{"compound": "ZnTe", "space_group": "F-43m", "system": "(110) surface, 6.6 Å film", "method": "r2SCAN+D4", "surface energy per unit area [J/m2]": 0.43, "measured": "surface energy = 0.56 J/m² ((110) face, fracture energy, fracture experiments)"}
{"compound": "GaB3Sb2P2", "space_group": "Cmm2", "method": "DFT-LDA", "remark": "doubtful: the k-mesh, or the interpolation on it, may be too coarse", "Θ_D (elastic) [K]": 519.0}
{"compound": "W6Cr7", "space_group": "R-3m", "system": "(10-11)-oriented surface, 8.2 Å film", "method": "DFT (PBE)", "remark": "doubtful", "DOS within ~0.2 eV of E_F [states/eV per atom]": 1.175}
{"compound": "WO2Cl2", "space_group": "Pmc21", "method": "rev-vdW-DF2", "atomic volume [A^3/atom]": 23.7}